GdAu (Immm) by r2SCAN -> bulk modulus 86 GPa
tetragonal CaIr3In4 (P4/mmm, no. 123) by r2SCAN -> bulk modulus 116 GPa
tetragonal YCr2Si2C (P4/mmm, no. 123) by r2SCAN -> bulk modulus 154 GPa
HfGa3 (Pm-3m) by PBE -> bulk modulus 96 GPa